Simulation summary

## polar orthorhombic (Pca21) Hf0.5Zr0.5O2 with N on 3.12% of the anion sites and F on 3.12% of the anion sites, stress-free, one quasi-random Hf16Zr16O60N2F2 cell, single domain, axis 1 the long one and 3 along the polarization as counted from fluorite
LDA results
remark: not checked against measurements
piezoelectric strain coefficient d33: -2.0 pm/V
piezoelectric strain coefficient d31: -1.2 pm/V
piezoelectric strain coefficient d32: -2.2 pm/V
piezoelectric strain coefficient d15: -1.8 pm/V
piezoelectric strain coefficient d24: 7.7 pm/V
effective piezoelectric coefficient d33,f of a clamped film along c: -3.19 pm/V

## Na-In co-doped wurtzite ZnO with 16.7% Na and 16.7% In on the cation sites, zero pressure, one Zn32Na8In8O48 SQS, single-domain state
r2SCAN results
remark: the same calculation in r2SCAN+rVV10 missed its lab check; the gap is narrow, which makes responses unsure
piezoelectric strain coefficient d33: 26.7 pm/V
piezoelectric strain coefficient d31: -11.3 pm/V
piezoelectric strain coefficient d15: -15.5 pm/V
effective piezoelectric coefficient d33,f of a clamped film along c: 12.02 pm/V

## orthorhombic Pca2_1 Hf0.5Zr0.5O2 with Gd and Ti on 6.25% and 3.12% of the cation sites and compensating V_O on 1.56% of the O sites, zero external stress, one Zr15Hf14Gd2TiO63 SQS supercell, one domain, index 1 for the long axis and 3 for the polar axis, pointing along P relative to fluorite
LDA results
remark: not checked against measurements; uncertain, as one strain is very soft; functionals disagree widely
piezoelectric strain coefficient d33: -2.4 pm/V

## orthorhombic Pca2_1 HfO2 with La and Y on 3.12% and 3.12% of the cation sites and compensating V_O on 1.56% of the O sites, zero external stress, one Hf30LaYO63 SQS supercell, one domain, index 1 for the long axis and 3 for the polar axis, pointing along P relative to fluorite
LDA results
remark: not checked against measurements
piezoelectric strain coefficient d33: -3.0 pm/V
piezoelectric strain coefficient d31: -0.9 pm/V
piezoelectric strain coefficient d32: -2.5 pm/V
piezoelectric strain coefficient d15: -1.5 pm/V
piezoelectric strain coefficient d24: 7.1 pm/V
effective piezoelectric coefficient d33,f of a clamped film along c: -4.15 pm/V

## wurtzite ZnO with Mn on 25% of the cation sites, stress-free, one quasi-random Zn36Mn12O48 cell, single domain
HSE06 results
remark: the same calculation in r2SCAN+rVV10 missed its lab check; an electronic state is unsure
piezoelectric strain coefficient d33: 12.2 pm/V
piezoelectric strain coefficient d31: -5.9 pm/V
piezoelectric strain coefficient d15: -11.0 pm/V
effective piezoelectric coefficient d33,f of a clamped film along c: 6.03 pm/V

## polar orthorhombic (Pca21) HfO2 with Sc on 3.12% of the cation sites and P on 3.12% of the cation sites, stress-free, one quasi-random Hf30ScPO64 cell, single domain, axis 1 the long one and 3 along the polarization as counted from fluorite
LDA results
remark: not checked against measurements
piezoelectric strain coefficient d33: -2.0 pm/V
piezoelectric strain coefficient d31: -2.2 pm/V
piezoelectric strain coefficient d32: -2.1 pm/V
piezoelectric strain coefficient d15: -1.7 pm/V
piezoelectric strain coefficient d24: 7.8 pm/V
effective piezoelectric coefficient d33,f of a clamped film along c: -3.48 pm/V

## wurtzite AlN with Mg on 25% of the cation sites and Hf on 25% of the cation sites, with the dopants filling adjacent basal planes in turn, stress-free, Al24Mg12Hf12N48 cell, single domain
PBEsol results
remark: the same calculation in r2SCAN+rVV10 missed its lab check
piezoelectric strain coefficient d33: 12.5 pm/V
piezoelectric strain coefficient d31: -5.3 pm/V
piezoelectric strain coefficient d15: -6.7 pm/V
effective piezoelectric coefficient d33,f of a clamped film along c: 6.95 pm/V